First-principles data

| Formula | Space group | Case | Functional | Result |
|---|---|---|---|---|
| SrIrNiSb2 | P4/nmm | (100) surface, 13.6 Å film | DFT (PBEsol) | near-Fermi-level density of states (DOS, window half-width ≈ 0.2 eV) 0.637 states/eV per atom |
| BaCaAg2Zn2 | P-3m1 | (11-20) surface, 9.3 Å film | r2SCAN meta-GGA | near-Fermi-level density of states (DOS, window half-width ≈ 0.2 eV) 0.582 states/eV per atom |
| α-Sr₂VO₄ (100) | I4/mmm, #139 | 9.4 Å slab | HSE06 hybrid DFT | near-Fermi-level density of states (DOS, window half-width ≈ 0.2 eV) 0.040 states/eV per atom; electron spin polarization in an energy window around EF 100 %; largest local spin magnetic moment μ_spin 1.022 μB |
| La₃Ru₂Cu₄ (010) | C2/m, #12 | 8.4 Å slab | r2SCAN+SOC | near-Fermi-level density of states (DOS, window half-width ≈ 0.2 eV) 0.374 states/eV per atom |